Calculated properties

compound & space group & case & functional & remark & result \\
\hline
monoclinic Na$_2$Fe(SO$_4$)F$_3$ & P2$_1$/m & - & r2SCAN+U & - & F$_{vib}$ including zero-point energy at 50 K 70 meV/atom; F$_{vib}$ including zero-point energy at 100 K 68 meV/atom; F$_{vib}$ including zero-point energy at 200 K 56 meV/atom; F$_{vib}$ including zero-point energy at 298 K 36 meV/atom; F$_{vib}$ including zero-point energy at 600 K -59 meV/atom; F$_{vib}$ including zero-point energy at 1000 K -239 meV/atom \\
cubic BaY$_2$O$_4$ (barium yttrium oxide) & Fd-3m & - & r²SCAN & - & ω$_{LO}$,max 553 cm^-1 \\
trigonal Hg$_2$ZnS$_3$ & P3m1 & - & r2SCAN+SOC & The undoped crystal's own electrons and holes change the coefficient by 10 μV/K or more up to 10¹⁹ per cm³ at 600 K and up to 10¹⁹ at 900 K, and the second set's often at heavier doping and lower temperature too. Those values, of which some even have their sign reversed, hang on the gap, and on giving electrons and holes the same relaxation time. r2SCAN usually makes a gap too narrow. HSE06 gives these bands a gap of 0.97 eV & S (undoped, τ ∝ 1/DOS, 300 K) -537 μV/K; S (undoped, τ ∝ 1/DOS, 600 K) -244 μV/K; S (undoped, τ ∝ 1/DOS, 900 K) -158 μV/K \\
tetragonal Cs$_3$TiF$_7$ & P4/mbm & - & r²SCAN & - & ω$_{LO}$,max 637 cm^-1 \\
CaWON2 & P1 & - & r²SCAN & - & Frohlich constant for electrons 1.28; stabilisation energy of the electron polaron 90 meV; polaron mass for electrons 0.94 m₀; Fröhlich electron-phonon coupling parameter for holes 1.62; hole polaron stabilization energy 115 meV; m$_{pol}$ (holes) 1.7 m₀ \\
rhombohedral CuPt$_3$O$_8$ & R-3m & - & r2SCAN+rVV10 & - & average frequency weighted by the Cu partial VDOS 227 cm^-1; average frequency weighted by the Pt partial VDOS 202 cm^-1; average frequency weighted by the O partial VDOS 499 cm^-1 \\
monoclinic Gd$_2$MoO$_6$ & - & - & r²SCAN & - & mean force-constant self-term for Gd 208 N/m; mean force-constant self-term for Mo 786 N/m; mean force-constant self-term for O 213 N/m \\
half-Heusler lithium zinc nitride & - & - & r²SCAN & signs depend on the cell's orientation & lattice contribution to the linear electro-optic coefficient r$_{41}$ 2.65 pm/V \\
Na2UTe2O10 & C2/m & at 300 K & r²SCAN & - & lattice thermal conductivity along the a axis 0.88 W/(m·K); κ$_L$ along b 4.5 W/(m·K); lattice part of the thermal conductivity along c 2.3 W/(m·K) \\
trigonal ZnGeSe$_2$ & P3m1 & electrons in the conduction band & HSE06+SOC & - & maximum power factor divided by relaxation time at 300 K 21 ×10¹⁰ W/(m K² s); maximum power factor divided by relaxation time at 600 K 60 ×10¹⁰ W/(m K² s); maximum power factor divided by relaxation time at 900 K 100 ×10¹⁰ W/(m K² s) \\
trigonal Bi$_4$SnS$_7$ & P-3m1 & - & r2SCAN+rVV10 & - & distance between the nearest bismuth and sulfur atoms 2.72 angstrom; distance between the nearest tin and sulfur atoms 2.88 angstrom \\
tetragonal TmBi$_2$O$_4$Cl & P4/mmm & - & r²SCAN & - & low-frequency dielectric constant 23.0 \\
rhombohedral MnZrF$_6$ (manganese hexafluorozirconate) & R-3 & - & r2SCAN+U and HSE06 & - & high-frequency relative permittivity 2.06; lattice contribution to the static dielectric constant 4.53; index of refraction (n) 1.44; linear birefringence 0.005; sub-gap reflectivity R 0.032; electronic polarizability 8.22 Å³ per formula unit \\
NaBiF6 & R-3 & - & r²SCAN & - & E above hull 0.0 meV/atom; E$_{coh}$ per atom 3.42 eV/atom; density 4.59 g/cm3; formation energy E$_f$ calculated with spin–orbit coupling (SOC) -2.274 eV/atom \\
cubic In$_7$GeIrO$_8$ & F-43m & - & r²SCAN & - & phonon cutoff frequency 708 cm^-1; mean phonon frequency 277 cm^-1; Debye temperature Θ$_D$ based on the mean phonon frequency ⟨ω⟩ 532 K; largest phonon band gap 155 cm^-1; ZPVE 51.5 meV/atom; specific isochoric heat capacity c$_v$ at T = 298 K 0.297 J/(g K) \\
trigonal SrCrTeO$_6$ & P-31c & - & r²SCAN & - & cell volume per atom 13.6 A^3/atom \\
weberite-type Gd$_3$NbO$_7$ & C222$_1$ & at 300 K & r²SCAN & - & phonon frequency below which 50% of the heat is carried 53 cm^-1; phonon frequency below which 90% of the heat is carried 219 cm^-1 \\
hexagonal BaP & P-62m & - & r2SCAN+rVV10 & - & d$_{NN}$(P–P) 2.23 angstrom; distance between the nearest barium and phosphorus atoms 3.19 angstrom \\
cubic Li$_2$CuSb & F-43m & - & r²SCAN & - & E above hull 33 meV/atom; E$_{coh}$ per atom 2.87 eV/atom; density 5.30 g/cm3; formation energy E$_f$ calculated with spin–orbit coupling (SOC) -0.474 eV/atom \\
cubic TaRuSb & F-43m & - & r²SCAN & signs depend on the cell's orientation & lattice contribution to the linear electro-optic coefficient r$_{41}$ -1.03 pm/V \\
Rh2(SO4)3 & R-3 & - & r²SCAN & - & mean force-constant self-term for Rh 483 N/m; mean force-constant self-term for S 1146 N/m; mean force-constant self-term for O 378 N/m \\
cubic Cu$_2$ZnO$_4$ & Fd-3m & - & r²SCAN & without LO-TO splitting & top zone-centre optical mode 654 cm^-1 \\
ZrPN3 & C2/c & holes in the valence band & HSE06+SOC & - & S at carrier concentration 1e+18 cm⁻³ and T = 900 K 714 μV/K; S at carrier concentration 1e+19 cm⁻³ and T = 900 K 516 μV/K; S at carrier concentration 1e+20 cm⁻³ and T = 900 K 320 μV/K; S at carrier concentration 1e+21 cm⁻³ and T = 900 K 144 μV/K \\
monoclinic AgInF$_4$ & P2$_1$/c & electrons in the conduction band & HSE06+SOC & - & maximum power factor divided by relaxation time at 300 K 2.9 ×10¹⁰ W/(m K² s); maximum power factor divided by relaxation time at 600 K 8.1 ×10¹⁰ W/(m K² s); maximum power factor divided by relaxation time at 900 K 15 ×10¹⁰ W/(m K² s) \\
monoclinic LiTa$_3$O$_8$ & C2/c & - & r²SCAN & - & rms displacement u$_{rms}$ of Li along [100] at T = 298 K 0.140 angstrom; rms displacement u$_{rms}$ of Li along [010] at T = 298 K 0.175 angstrom; rms thermal displacement of Li atoms parallel to c at 298 K 0.123 angstrom; rms displacement u$_{rms}$ of Ta along [100] at T = 298 K 0.066 angstrom; rms displacement u$_{rms}$ of Ta along [010] at T = 298 K 0.064 angstrom; rms thermal displacement of Ta atoms parallel to c at 298 K 0.067 angstrom \\
orthorhombic Pr$_2$ThS$_5$ & Pnma & at 300 K & r²SCAN & - & 50% thermal conductivity accumulation frequency at 100 nm grain size 48 cm^-1; 90% thermal conductivity accumulation frequency at 100 nm grain size 122 cm^-1 \\
triclinic SrCaB$_5$O$_9$Cl·H$_2$O & P1 & - & r²SCAN & - & rms displacement u$_{rms}$ of Sr along [100] at T = 298 K 0.081 angstrom; rms displacement u$_{rms}$ of Sr along [010] at T = 298 K 0.126 angstrom; rms thermal displacement of Sr atoms parallel to c at 298 K 0.085 angstrom; rms displacement u$_{rms}$ of Ca along [100] at T = 298 K 0.083 angstrom; rms displacement u$_{rms}$ of Ca along [010] at T = 298 K 0.099 angstrom; rms thermal displacement of Ca atoms parallel to c at 298 K 0.091 angstrom \\
monoclinic Ge$_2$V$_2$O$_7$ & C2/c & at 600 K & r2SCAN+U & - & third- to second-order force ratio F$_3$/F$_2$ in percent at classical thermal displacements 23; percentage of the inverse lifetime of heat-carrying phonons due to four-phonon collisions 29; off-diagonal contribution to lattice thermal conductivity in percent 26 \\
CrAuS4 & P2/m & - & r²SCAN & may be too low, without LO-TO splitting & phonon cutoff frequency 459 cm^-1 \\
tetragonal MgZn$_3$S$_4$ & I-42m & at 300 K & r²SCAN & - & third- to second-order force ratio F$_3$/F$_2$ in percent at classical thermal displacements 21; percentage of the inverse lifetime of heat-carrying phonons due to four-phonon collisions 12; off-diagonal contribution to lattice thermal conductivity in percent 1 \\
wurtzite aluminum antimonide & P6$_3$mc & - & r2SCAN+rVV10 and r2SCAN & - & maximum longitudinal piezoelectric coefficient e$_{33}$* 0.10 C m⁻²; maximum longitudinal piezoelectric coefficient d$_{33}$* 1.0 pC/N; max. piezo charge constant d (shear mode) 1.0 pC/N; unsigned hydrostatic piezo coefficient d$_h$ 0.3 pC/N; maximum longitudinal g coefficient 9.4 mV m/N; largest squared thickness coupling factor 0.1 % \\
Lu2GeO5 & Pnma & at 300 K & r²SCAN & - & phonon frequency below which 50% of the heat is carried 48 cm^-1; phonon frequency below which 90% of the heat is carried 123 cm^-1 \\